r²SCAN+rVV10 gives a polar o-phase (Pca21) Hf₀.₅Zr₀.₅O₂ (010) film with 2 layers of metal ions and vacuum on both sides (polar axis c, Hf and Zr in alternate planes, in-plane lattice relaxed, with areas as cut, bare) (remark: not checked against measurements) a relative energy of the parent bulk polymorph, referenced to bulk monoclinic P21/c of 38.7 meV per cation.